hybrid DFT (HSE06) run on diamond cubic elemental silicon in Fd-3m, complex of a substitutional In dopant and an interstitial Fe atom, charge 0, spin 3/2, about C2v symmetry, nucleus: Si with 4 Si at 2.34 to 2.36 Å, 4.57 Å from the atom with the most spin, mean of 4 alike finished: atomic spin population (Voronoi partitioning) = 0.008 electrons, s-projected spin magnetization within the atom's PAW sphere = 0.001 electrons, PAW-sphere p spin population of the atom = 0.004 electrons